When GaN (wurtzite), Zn content 4.17% and Ta content 2.08% of cation sites (zero stress, one Ga45Zn2TaN48 special quasirandom structure (SQS)) is calculated with DFT (LDA) (remark: the same calculation in r2SCAN+rVV10 missed its lab check), the ε∞ (E ⊥ c) is 5.80 and the ε∞ parallel to c is 6.02.
We ran PBE0-D3(BJ)//ωB97X-D3(BJ) on the gas-phase dissociation SnH(NMe2)2 → Sn(NMe2)2 + H (remark: not checked against measurements) and found that its BDE(0 K) is 1.19 eV.
We ran r²SCAN on r²SCAN+rVV10 geometries on wurtzite Ga0.500Sc0.500N, 180° domain wall, (10-10) wall plane (IDB* zigzag inversion boundary, a single random decoration of 216 lattice sites) (remark: not checked against measurements) and found that its γDW is 171 mJ/m² and its mean areal energy barrier for flat-wall motion over one step is 164 mJ/m².
When H⁻ formation from gaseous NH2Cl by electron-induced ion-pair dissociation, leaving NHCl⁺ is calculated with r²SCAN-D4//ωB97X-D3(BJ) (remark: not checked against measurements; a ground state's spin is unsure), the thermochemical reaction threshold ΔE(0 K) is 13.32 eV.
When the reaction NiCp2(g) + 2 SiH4(g) → NiSi2(s) + 1/2 CpH(g) + 15/4 C2H4(g) is calculated with RPBE//rev-vdW-DF2 (remark: this method missed its lab check, putting depositions too far uphill), the reaction energy without zero-point or thermal corrections is -2.56 eV, the reaction free energy at 200 °C with each gas at 1 bar is -3.14 eV, the reaction free energy at 300 °C with each gas at 1 bar is -3.35 eV and the reaction free energy at 400 °C with each gas at 1 bar is -3.56 eV.
We ran rev-vdW-DF2 on a single W adatom on 4H-SiC(0001), with one H on each top Si atom (including reactions with the surface) (remark: the same calculation in r2SCAN+rVV10 missed its lab check; it reacts with the surface, and a lower structure may well be missing) and found that its binding energy relative to the free atom (positive = bound) is 3.33 eV.
We ran r²SCAN+rVV10 on the reaction O-H* + AlMe3 → O-AlMe2* + CH4 (first ligand exchange) on α-Al2O3(0001), hydroxylated, 15.3 bridging OH groups/nm² (surface cell area 1.37 nm²) and found that its net charge of the reacting H atom from Bader analysis of the transition state is 0.49 e, its net charge of the reacting Al atom from Bader analysis of the transition state is 2.47 e and its net charge of the reacting C atom from Bader analysis of the transition state is -0.57 e.
We ran DFT-r2SCAN on an In atom (neighbours O at 2.14, 2.14, 2.16, 2.22 and 2.25 Å; nearest metal In at 3.16 Å; 7.15 Å from the defect) at an O vacancy holding one H (charge 0; as H on metal; the missing O was bonded to 3 In and 1 Zn; nearest metals Zn at 1.6 Å, In at 2.1 Å, In at 2.2 Å, In at 3.6 Å and In at 3.6 Å) in amorphous mixed oxide of indium, gallium and zinc in the atomic proportions 4:1:1 (remark: a learned potential made the glass; this form is never the stable one in HSE06) and found that its s contribution to the local spin moment in the PAW sphere is 0.002 electrons, its on-site p spin magnetisation within the PAW radius is 0.001 electrons and its d spin density integrated over the atom's PAW sphere is 0.000 electrons.
When tetragonal (P42/nmc) ZrO2 with La on 6.25% of the cation sites, Ce on 3.12% of the cation sites and compensating vacancies on 1.56% of the O sites (stress-free, one quasi-random Zr29La2CeO63 cell) is calculated with r²SCAN+rVV10, the ECN(La) is 7.9, the average bond length lav of La is 2.428 angstrom, the ECN(Zr) is 6.7, the average bond length lav of Zr is 2.155 angstrom, the ECN(Ce) is 7.7 and the average bond length lav of Ce is 2.319 angstrom.
We ran DFT-PBEsol on the band of the bend of NH bonded to two Si (the 2nd highest in wavenumber of 3 such; one mode per cell) at the reacting site after the step N-H* + SiMe3Cl → N-SiMe2Cl* + CH4 on β-Si3N4(0001) functionalized with NH2 at 6.0/nm² and NH at 6.0/nm² (1.5 nm² supercell) (remark: not checked against measurements; the product may have lower forms) and found that its absolute IR intensity A per cell (E-field perpendicular to the surface) is 0.0 km/mol.
When a C atom (bonded to H and 2 N) of gaseous imidazole (free gas-phase molecule) is calculated with HSE06 ΔSCF on r²SCAN+rVV10 geometries, the carbon 1s ionisation energy referred to the vacuum level and calibrated against one measured line is 292.00 eV and the EB(C 1s) − EB(C 1s of C bonded to 4 H in gas-phase CH4) is 1.16 eV.
We ran DFT-r2SCAN on In migration by the interstitial mechanism in monoclinic HfO2 [P21/c] (path: the lowest for long-range travel within one plane, charge +3) (remark: a rival form or path lies close; not checked against measurements) and found that its lowest principal value of the elastic dipole difference, saddle point minus orientation-averaged ground state (positive = expansive) is 3.1 eV, its middle principal value of the elastic dipole difference between the transition state and the orientational average of the ground state, positive for expansion is 11.2 eV and its largest principal value of the saddle-point elastic dipole tensor relative to the orientationally averaged ground-state dipole tensor (positive for lattice expansion) is 20.6 eV.
We ran r²SCAN ΔSCF on a Ga atom (neighbours O at 1.87, 1.90, 1.93 and 1.97 Å; H at 1.69 Å; nearest metal Ga at 2.91 Å; 1.69 Å from the defect) at an O vacancy holding one H (charge +1; as H on metal; the missing O was bonded to 1 In and 2 Ga; nearest metals Ga at 2.0 Å, In at 2.0 Å, Ga at 2.4 Å, Ga at 3.5 Å and Zn at 3.5 Å) in amorphous mixed oxide of indium, gallium and zinc in the atomic proportions 2:3:1 (remark: not checked against measurements; a learned potential made the glass; without the cell's charged background, about 0.2 eV higher per unit of positive charge) and found that its Ga 2p core-level binding energy shift relative to the Ga average in the defect-free film is -0.20 eV.
When Ga0.75Sc0.25N in the wurtzite structure with 4.17% of its cations and 4.17% of its nitrogen atoms removed to form compensating vacancies (cell and ions relaxed to zero stress, one Ga34Sc12N46 SQS cell, single ferroelectric domain) is calculated with DFT (LDA) (remark: the same calculation in r2SCAN+rVV10 missed its lab check), the piezoelectric charge constant d33 is 6.7 pm/V, the piezoelectric charge constant d31 is -4.4 pm/V, the piezoelectric charge constant d15 is -9.4 pm/V and the d33,f (clamped film, along c) is 3.49 pm/V.
When the O + Sb system (two neutral atoms in free space) (lowest-energy state found, separate α and β spatial orbitals) is calculated with scalar-relativistic CCSD(T) (remark: unlike r2SCAN's), the excess of α over β electrons at an interatomic distance of 1 Å is 1.
When non-polar orthorhombic (Pbcn) HfO2 with Pb on 6.25% of the cation sites and compensating vacancies on 3.12% of the O sites (stress-free, one quasi-random Hf30Pb2O62 cell) is calculated with DFT-PBEsol (remark: not checked against measurements), the energy difference from the polar Pca2_1 phase, E − E(Pca2_1) is 71.6 meV per formula unit.
When vanadium at an interstitial site in Si-I (charge +1, spin 2, about D2d symmetry, nucleus: V with 10 Si at 2.47 to 2.75 Å, part of the defect and with the most spin) is calculated with r²SCAN on HSE06 geometries (remark: transition-metal guests' couplings missed their lab check; the ground state is unsure; the orbital term is left out, and may be large), the ⁵¹V isotropic HFCC is -9.30 MHz and the dipolar ⁵¹V hyperfine coupling T (A∥ = a_iso + 2T) is -9.13 MHz.
When the initial uptake of tetrakis(dimethylamido)hafnium after the inhibitor thiophene (100 Pa; a full layer wherever it stays) on clean W(110) vs. amorphous HfO2 with 6.7 OH/nm² (gas-phase precursor at a pressure of 10 Pa) is calculated with transition-state theory on optB88-vdW//r²SCAN+rVV10 (no better than guessing on published processes) (remark: r2SCAN+rVV10 missed its lab check on sticking probabilities; first steps on ideal surfaces, not a film's selectivity; one patch of a glass that a learned potential made; this approach missed its lab check on selectivity; uptake on W(110) is rough), the decadic logarithm of the uptake rate ratio r(W(110))/r(HfO2) at 150 °C is -9.1, the decadic logarithm of the uptake rate ratio r(W(110))/r(HfO2) at 250 °C is -9.4 and the decadic logarithm of the uptake rate ratio r(W(110))/r(HfO2) at 350 °C is -9.6.
When an extra Al atom in organosilicate glass (SiCOH) with one methyl group to three Si (average of the lowest-energy sites of the cells) is calculated with PBEsol on r²SCAN geometries (remark: not checked against measurements; the glass is a bond-switching model), the (2+/1+) defect level above the top of the valence band is 0.44 eV and the (1+/0) defect level above the top of the valence band is 4.22 eV.
We ran DFT-r2SCAN on wurtzite AlN with Sc on 8.33% of the cation sites ((0001) film at -3% biaxial strain, one quasi-random Al44Sc4N48 cell) (remark: the same calculation in r2SCAN+rVV10 missed its lab check) and found that its ε∞ (E ⊥ c) is 4.33 and its ε∞ parallel to c is 4.58.
We ran ωB97X-D3(BJ) on gaseous SiMe3(O2CH) (name: (formato)trimethylsilane) and found that its centre-to-ligand Si–C distance is 1.859 angstrom, its minimum Si–O distance between central atom and ligand is 1.716 angstrom, its center-to-ligand d_max(Si–O) is 2.974 angstrom, its min ∠C-Si-C is 111 degrees, its maximum bond angle θ(C-Si-C) is 112 degrees and its C-Si-O bond angle (min.) is 83 degrees.
We ran optB88-vdW//rev-vdW-DF2 on the reaction Ta(N(CH3)2)4* → Ta(N(CH3)2)3* + N(CH3)2* on Si-terminated TaSi2(10-12) (remark: the same calculation in rev-vdW-DF2 missed its lab check) and found that its reaction barrier measured from the adsorbed reactant is 0.56 eV.
When Sn on Ga's site with added H near the interface of amorphous HfO2 on amorphous InGa3Zn2O8 (1.4 Å into the amorphous InGa3Zn2O8 from interface 1) is calculated with HISS (remark: one site in one model; one charge is only metastable; the glass itself may hold the carrier; the passivant doesn't stay bonded at the defect; includes a wider rearrangement of the stack; the same calculation in HSE06 missed its lab check), the (+2/0) charge transition level above the a-InGa3Zn2O8 VBM is 4.42 eV.
When P on the Si site in alpha-quartz SiO2 (charge 0, spin 1/2, about C2 symmetry, nucleus: O with 1 Si at 1.62 Å and 1 P at 1.67 Å, 1.67 Å from the atom with the most spin, mean of 2 alike) is calculated with DFT-HSE06 (remark: this charge is never the stable one), the spin-up minus spin-down p occupation in the atom's PAW sphere is 0.132 electrons.